DFT results

compound  symmetry  case  method  result
Ru2AlB2  P4/mbm  -  PBEsol  K0 286 GPa
Cu2CaSiS4  I-42m  +0.8% [100] uniaxial strain  r2SCAN  theoretical smallest direct gap 2.316 eV
ZnTeO4  P2/c  under biaxial strain of +2.4% in the (010) plane  PBEsol  wavenumber of the lowest-lying optical phonon at the Brillouin zone centre (negative if imaginary) 106.6 1/cm
ZrLi2RbKTe4  P2  -  PBEsol  average volume per atom 33.9 A^3/atom